Computed values

Formula, Symmetry, Case, Theory, Remark, Result
Si2N2O, "Cmc2_1, no. 36", "vacancy-H pair (V(O)–H(i)), charge -2, spin 1/2, about C1 symmetry, nucleus: Si with 1 O at 1.65 Å and 3 N at 1.69 to 1.76 Å, 3.4 Å from the atom with the most spin", HSE, the isotropic part lacks core polarization, principal ²⁹Si hyperfine value (smallest in size) -38.7 MHz; principal ²⁹Si hyperfine value (middle in size) -38.8 MHz; principal ²⁹Si hyperfine value (largest in size) -42.8 MHz
the reaction SiF2CH3* → CH3* + SiF2* on Si-terminated C54-TiSi2(111), -, -, rev-vdW-DF2, this method missed its lab check, activation barrier from the adsorbed reactant 0.74 eV
"hydroxylated monoclinic ZrO2(-111), with 4.5 bridging OH per nm²", -, "reaction OH* + BuPO3H2 → O2P(OH)Bu* + H2O (BuPO3H2 = butylphosphonic acid), 1.33 nm² cell, gas at 10 Pa", transition-state theory on rev-vdW-DF2//r2SCAN+rVV10, this method missed its lab check on sticking probabilities; an upper limit; includes a rearrangement of the surface; no saddle was found; with estimated vibrations, "log10 of the net rate per site in s⁻¹, ignoring competing reactions (150 °C) 4.3; log10 of the net rate per site in s⁻¹, ignoring competing reactions (250 °C) 4.3; log10 of the net rate per site in s⁻¹, ignoring competing reactions (350 °C) 4.3; log10 of the net rate per site in s⁻¹, ignoring competing reactions (450 °C) 4.2"
α-quartz SiO2(0001) with 9.7 geminal silanols per nm², -, "Hf atom (bonded to 4 Cl, and to 2 O of the surface) of intact adsorbed HfCl4, coverage 0.70 per nm²", HSE06 ΔSCF on r2SCAN+rVV10 geometries, "its lab check passed, but had no case like this; its calibration, in a metal, may not carry over; less sure for a transition metal in a compound", "core-level Hf 4f7/2 binding energy (from the vacuum level of the adsorbate-free surface, calibrated to one measured line) 22.92 eV"
low-density non-crystalline InGaZnO4 (mass density 4.75 g/cm³), -, "O atom (bonded to 3 In; to 4 In without the defect; 3.54 Å from the defect) at interstitial H (charge -1; as a hydroxyl; nearest metals Zn at 2.5 Å, In at 2.7 Å, In at 2.7 Å, Ga at 2.9 Å and Ga at 3.6 Å)", r²SCAN, "such values missed their lab check; a learned potential made the glass; it may ionize in a larger cell; metals trap two of the electrons, and in HSE06 such forms are almost never as stable as charge +1", quadrupole coupling C_Q of ¹⁷O 3.86 MHz; field-gradient asymmetry η 0.29
pair of neutral Ge and Cd atoms in vacuum, -, "lowest-energy state found, with respect to the isolated atoms", scalar-relativistic r2SCAN, not checked against measurements, interaction energy (1.4 Å apart) 27.80 eV; interaction energy (1.5 Å apart) 17.81 eV; interaction energy (1.6 Å apart) 11.32 eV; interaction energy (1.8 Å apart) 4.188 eV; interaction energy (2 Å apart) 1.035 eV; interaction energy (2.2 Å apart) -0.311 eV
"freestanding HfO2 membrane with (001) faces and 2 cation layers, derived from the centrosymmetric Pbcn polymorph", -, "pristine surface, indexed using lattice parameters 4.9, 5.7 and 5.2 Å", r2SCAN+rVV10, "not checked against measurements; the film left that phase as it relaxed, and what it became depends on the search", "mean bond length in cation layer 1 (counted from the surface, mean of both faces) 2.035 Å"
bare Ru(0001), -, "tetrakis(ethylmethylamido)hafnium adsorbed on a full inhibitor layer of butanethiol (bound by BuSH → C4H9S* + ½ H2; 5.7 per nm²), 1.57 nm² cell", r2SCAN+rVV10, -, shortest distance from the molecule's H to an inhibitor's H 2.23 Å; height of the precursor's Hf above the undisturbed layer's top heavy atom 4.1 Å; net Bader charge of the adsorbed molecule 0.01 e
gas-phase dissociative ionization e⁻ + CH2(SiMe3)2 → (CH3)2SiCH2Si(CH3)3⁺ (rearranged) + CH3 + 2 e⁻, -, parent molecule: bis(trimethylsilyl)methane, ωB97M-V//ωB97X-D3(BJ), not checked against measurements, thermochemical threshold energy at 0 K 9.55 eV
amorphous Ga-Zn-O with Ga:Zn = 1:1, -, "Ga atom (bonded to 4 O at 1.81 to 1.95 Å), quenched structure 2, no defects", LAK on r2SCAN geometries, "such values missed their lab check; a learned potential made the glass; the sign means little, as η is near 1", quadrupole coupling C_Q of ⁷¹Ga -16.3 MHz
reaction SiF2I* → SiF2* + I* on MnP-type RhSi(011), -, -, non-spin-polarized r2SCAN+rVV10//rev-vdW-DF2, the same calculation in rev-vdW-DF2 missed its lab check; these minima needn't be the lowest, forward barrier from the local minimum just before the transition state 0.008 eV; reverse barrier from the local minimum just after the transition state 0.356 eV
diamond cubic Si, Fd-3m, "Zn on Si's site next to interstitial F, charge +1, spin 1, about Cs symmetry, nucleus: Si with 4 Si at 2.34 to 2.36 Å, 3.68 Å from the atom with the most spin", PBEsol on HSE06 geometries, the ground state is unsure; not fully relaxed; sensitive to the k-mesh, net spin on the atom (in its Voronoi cell) 0.033 electrons
the gas-phase ion-pair formation e⁻ + AuMe(N2) → Au(N2)⁻ + CH3⁺ + e⁻, -, -, r2SCAN-D4//ωB97X-D3(BJ), not checked against measurements, thermochemical threshold energy at 0 K 11.27 eV
HCOOH adsorbed on the β-Si3N4(0001) surface bearing 6.0 F and 6.0 NH groups per nm², -, molecularly adsorbed at 0.67 per nm², r2SCAN+rVV10, -, deformation energy of the surface 0.06 eV; deformation energy of the adsorbate 0.02 eV; interaction energy of the deformed adsorbate and surface -0.65 eV; nonlocal dispersion term of the adsorption energy -0.17 eV; zero-point energy change on adsorption 0.04 eV; highest harmonic wavenumber of the adsorbate 3585 cm-1
reaction MoO(Cp)* → Mo(Cp)* + O* on Mo(111), -, -, r2SCAN+rVV10//rev-vdW-DF2, this method puts whole depositions too far uphill, reaction energy (each species adsorbed separately) -0.31 eV
"Si0.5Ge0.5(100)-(2×1), with one H on each dimer atom, after adsorbing 2.4 HCl per nm²", -, "periodic surface cell, 1.23 nm² in area", HSE06//r2SCAN+rVV10, "a rebuilt layer, which a real surface needn't reach; one random arrangement of the alloy; r2SCAN+rVV10 missed its lab check on level shifts", shift of the vacuum level from the unmodified surface (against the potential deep in the slab) 0.34 eV
CdTe, "F-43m, no. 216", "Cu interstitial at the (111) coherent twin boundary, rotational twin, charge state +1", r²SCAN, not checked against measurements, "segregation energy (on the lowest site in the fault, negative if bound, from the side of the polar fault on which the guest's energy is lower) -0.034 eV"
pristine Cu(100), -, "ordered monolayer of the phosphonic acid C12H11O3P (R-PO(OH)2 → RPO3H* + ½ H2, R = biphenyl-4-yl), 3.94 molecules per square nanometre, with 2 in the computational cell", rev-vdW-DF2, this kind of calculation missed its lab check, "monolayer thickness (from the uncoated surface's top atom to the molecules', not counting H) 10.9 Å"